Task: estimate the r2SCAN meta-GGA result for a tantalum dopant on an aluminum site (6-fold site) in δ-Al3Pd2 (1-in-27 replacement).
Answer: substitution energy E_sub 2.56 eV

Task: estimate the GGA-PBEsol result for an arsenic dopant on a silicon site in Al3Co3Si [R-3m] (1-in-4 replacement).
Answer: substitution energy E_sub 0.93 eV

Q: What does HSE06 hybrid DFT give for Br substituting for Te (site 2 of 2) in CaIn2Te4 [Cccm] (1 in 16) (remark: doubtful: it includes the strain energy of another functional's geometry)?
A: The substitution energy E_sub is -0.04 eV.

Q: What does vdW-DF2 give for an iron dopant on a molybdenum site (site 2 of 2) in MoN [P6_3/mmc] (1-in-16 replacement) (remark: doubtful: it includes the strain energy of another functional's geometry)?
A: The substitution energy E_sub is 0.79 eV.

Task: estimate the DFT-LDA result for an aluminum dopant on a titanium site in CaO4Ti2 [Cmcm] (1-in-12 replacement) (remark: doubtful: it includes the strain energy of another functional's geometry).
Answer: substitution energy E_sub 0.44 eV

Task: estimate the GGA-PBEsol result for a magnesium dopant on a zinc site in AlCaZn [C2/m] (1-in-12 replacement).
Answer: substitution energy E_sub 0.41 eV

Q: What does optPBE-vdW give for a copper dopant on a silver site (site 1 of 2) in Ag3GaPd12 [P4/mmm] (1-in-6 replacement) (remark: doubtful: it includes the strain energy of another functional's geometry)?
A: The substitution energy E_sub is -0.07 eV.

Q: What does r2SCAN meta-GGA give for a lead dopant on a bismuth site in BiGaPt5 [P4/mmm] (1-in-4 replacement)?
A: The substitution energy E_sub is -0.18 eV.

Task: estimate the GGA-PBEsol result for a phosphorus dopant on an oxygen site (site 1 of 3) in Mg3O8V2 [Cmce] (1-in-16 replacement).
Answer: substitution energy E_sub 7.05 eV

Q: What does mBEEF give for B substituting for Pt in PtS [P42/mmc] (1 in 16) (remark: doubtful: it includes the strain energy of another functional's geometry)?
A: The substitution energy E_sub is 3.21 eV.

Task: estimate the GGA-PBEsol result for a nickel dopant on a ruthenium site in Ca2Ir3RuSi4 [P-4m2] (1-in-4 replacement).
Answer: substitution energy E_sub 0.22 eV

Task: estimate the optB86b-vdW result for a carbon dopant on a germanium site (site 3 of 7) in Ge7S3SeTe3 [P1] (1-in-14 replacement) (remark: doubtful: it includes the strain energy of another functional's geometry).
Answer: substitution energy E_sub 3.94 eV

Q: What does GGA-PBEsol give for a zirconium dopant on a scandium site in CoGaIrSc [F-43m] (1-in-8 replacement)?
A: The substitution energy E_sub is 0.21 eV.

Q: What does GGA-PBEsol give for a boron dopant on a carbon site in AuCNb2 [P6_3/mmc] (1-in-8 replacement)?
A: The substitution energy E_sub is 0.54 eV.

Q: What does GGA-PBEsol give for Ga substituting for Si (site 6 of 9) in Ge5Si9C2 [Cm] (1 in 27)?
A: The substitution energy E_sub is 0.72 eV.

Task: estimate the r2SCAN+SOC result for a gallium dopant on a silicon site (site 5 of 6) in Si8Ti3V [C2] (1-in-24 replacement).
Answer: substitution energy E_sub -0.11 eV

Task: estimate the HSE06 hybrid DFT result for a phosphorus dopant on a tellurium site in As2Sc3Te [P6_3/mmc] (1-in-8 replacement) (remark: doubtful: it includes the strain energy of another functional's geometry).
Answer: substitution energy E_sub -0.07 eV

Q: What does optB86b-vdW give for a mercury dopant on an aluminum site (15-fold site) in Al2Fe3Si3 [P-1] (1-in-8 replacement) (remark: doubtful: it includes the strain energy of another functional's geometry)?
A: The substitution energy E_sub is 2.31 eV.

Q: What does rVV10 give for a lead dopant on a tin site (next to 6 Se) in SSe5Sn2Ta [P3m1] (1-in-8 replacement)?
A: The substitution energy E_sub is 0.99 eV.

Task: estimate the r2SCAN meta-GGA result for a tellurium dopant on a chlorine site in ClF2GeRb [P2_1/m] (1-in-6 replacement).
Answer: substitution energy E_sub 3.04 eV

Task: estimate the PET-OMat-S (machine-learned potential) result for an antimony dopant on a sulfur site in HfS2 [I4_1/amd] (1-in-16 replacement).
Answer: substitution energy E_sub 3.20 eV

Task: estimate the r2SCAN+rVV10 result for a palladium dopant on an aluminum site in AlC2Zr3 MAX phase (1-in-6 replacement).
Answer: substitution energy E_sub 0.11 eV

Q: What does DFT-LDA give for Hg substituting for Al in Mg6ZnAl [P-6m2] (1 in 6) (remark: doubtful: it includes the strain energy of another functional's geometry)?
A: The substitution energy E_sub is -1.03 eV.

Q: What does GGA-PBEsol give for a boron dopant on an oxygen site (next to 1 Mg and 3 Nb) in Mg3Nb6O11 [P-3m1] (1-in-22 replacement)?
A: The substitution energy E_sub is 6.77 eV.